Computed values

## ZrTiTa2Si2 in No. 107
HSEsol results
calculated band gap Eg: 0.00 eV

## ScIn2Al in No. 123, lattice parameters set to YIn2Al values
HSE12s results
calculated band gap Eg: 0.00 eV

## Sc3Ru2Pt in No. 123
r2SCAN+rVV10 results
calculated band gap Eg: 0.00 eV

## YScIn2N4 in No. 123
PBEsol results
remark: doubtful: the gap is so narrow that the bands may be crossed or inverted
calculated band gap Eg: 0.05 eV

## Ce2N2Se in No. 164, (0001)-plane biaxial strain: -3%
DD-r2SCANH results
calculated band gap Eg: 1.62 eV

## Ag9Li in P4/mmm
HSE06 results
remark: doubtful: it relaxed to a cell whose proportions differ from the given one's by over 8%
calculated band gap Eg: 0.00 eV

## C15 TaV2 in Fd-3m
HISS results
calculated band gap Eg: 0.00 eV
measured: band gap = 0 eV (C-15, a metal, no gap)

## HgCd3Se2Te2 in No. 35
revPBE0 results
calculated band gap Eg: 1.64 eV